When the dissociation of adsorbed SiFN(CH$_{3}$)$_{2}$ into adsorbed SiN(CH$_{3}$)$_{2}$ and F on the Ni/Si-terminated NiSi(111) surface is calculated with rev-vdW-DF2 (remark: this method missed its lab check; the surface itself rearranges), the activation energy from the adsorbed reactant is 0.95 eV.
When dissociation of adsorbed CH$_{2}$CC into CHCC* and H* on Al-terminated Al$_{3}$Ta(110) is calculated with optB88-vdW//rev-vdW-DF2 (remark: the same calculation in rev-vdW-DF2 missed its lab check), the activation energy from the adsorbed reactant is 1.17 eV.
We ran DFT (r2SCAN) on Cu solute at the (11$\bar{2}$3)[1$\bar{1}$00] symmetrical tilt grain boundary in hcp Ru (X_Ru substitutional at the GB, distance to GB plane 1.2 Å, one X atom per 0.83 nm²) (remark: this method missed its lab check) and found that its E$_{seg}$ relative to a substitutional site in bulk Ru (negative if bound) is -0.54 eV.
When the reaction of the OH⁻ ion with GeH(SiH$_{3}$)F-H (a cluster model of SiGe) in water that breaks the Ge-H bond (3 additional explicit water molecules, 1 M etchant, associative mechanism) is calculated with r2SCAN-D4/SMD//B3LYP-D4 (remark: this method missed its lab check; the change with temperature is unreliable; ωB97M-V's barriers for Ge and SiGe are far above those from measured etch rates), the log10 of the reaction rate per bond in 1/s from the Eyring equation at 80 °C with 1 M etchant is -0.3.
We ran hybrid DFT (HSE06) on a single vacancy in Ge-I (at the measured lattice, charge -3, spin 1/2, about C1 symmetry, nucleus: Ge with 4 Ge at 2.46 to 2.52 Å, 5.63 Å from the atom with the most spin) (remark: probably depends on the cell's size; sensitive to the k-mesh) and found that its net unpaired spin inside the atomic Voronoi polyhedron is 0.016 electrons, its l = 0 projected spin population in the atom's PAW sphere is 0.002 electrons and its l = 1 component of the spin population in the atom's PAW sphere is 0.009 electrons.
We ran LAK + defect scattering theory on the Si vacancy in LaSi$_{2}$ [I4$_{1}$/amd, tetragonal] (remark: not checked against measurements) and found that its direction-averaged residual resistivity per atomic percent in the dilute limit is 20.5 μΩ cm per at.%.
We ran hybrid DFT (HSE06) on interstitial Zn in C [Fd-3m] (in the lowest form on its migration path) (remark: the same calculation in r2SCAN missed its lab check) and found that its relaxation volume for q = +2, E$_{F}$ at the VBM is 15.8 Å3 and its Ω$_{rel}$ for q = +2 with E$_{F}$ at the conduction-band minimum is 17.5 Å3.
We ran PBEsol (partly with r2SCAN force constants) + T-matrix and Boltzmann transport on Ge on Al's site in wurtzite AlN [P63mc] (charge -1, no free-carrier scattering, 1e20 defects/cm³) (remark: the same calculation in r2SCAN missed its lab check on dopants that give free carriers) and found that its average inverse relaxation time for phonon-defect scattering at 2 THz (mass term only) is 0.46 ns⁻¹, its average inverse relaxation time for phonon-defect scattering at 3 THz (mass term only) is 3.2 ns⁻¹, its average inverse relaxation time for phonon-defect scattering at 4 THz (mass term only) is 17 ns⁻¹, its average inverse relaxation time for phonon-defect scattering at 6 THz (mass term only) is 150 ns⁻¹, its average inverse relaxation time for phonon-defect scattering at 8 THz (mass term only) is 59 ns⁻¹ and its average inverse relaxation time for phonon-defect scattering at 12 THz (mass term only) is 50 ns⁻¹.
When a rutile TiO$_{2}$/GeO$_{2}$ (110) superlattice (3 and 1 cation planes in turn, stress-free, space group Pmmm, the ideal rutile cell's axes a ≤ b) is calculated with r2SCAN+rVV10 (remark: not checked against measurements), the lattice parameter a is 4.547 Å, the length of lattice vector b is 4.547 Å, the length of lattice vector c is 2.928 Å and the volume per formula unit is 30.27 Å3.
When an O atom (bonded to 3 In and 1 Ga; 2.65 Å from the defect) at an O vacancy (charge +2; the missing O was bonded to 3 In; nearest metals In at 2.4 Å, In at 2.6 Å, In at 2.9 Å, In at 2.9 Å and Zn at 3.2 Å) in a-InGaZnO (In:Ga:Zn = 10:1:1) is calculated with DFT (r2SCAN) (remark: not checked against measurements; a learned potential made the glass; without the cell's charged background, about 0.2 eV higher per unit of positive charge; with the core hole its sign may differ), the O 1s XPS binding energy shift (initial-state approximation) referenced to the mean of all O sites in the defect-free film is 1.18 eV and the initial-state ΔBE(O 1s) vs. the same atom without the defect is 0.71 eV.
We ran optB88-vdW//rev-vdW-DF2 on CH$_{2}$CH(ads) → CH$_{2}$(ads) + CH(ads) on C54-phase TiSi$_{2}$(111) with Si termination (remark: not checked against measurements) and found that its reaction energy E$_{rxn}$, non-interacting separate adsorbates is 0.25 eV.
We ran rev-vdW-DF2//r2SCAN+rVV10 on ethanol adsorbed on silicon (100) surface, 2×1 dimer reconstruction, with one hydrogen atom on each dimer atom (slab cell with a surface area of 1.18 nm²) (remark: not checked against measurements) and found that its adsorption energy for molecular (undissociated) adsorption, negative if favourable is -0.30 eV.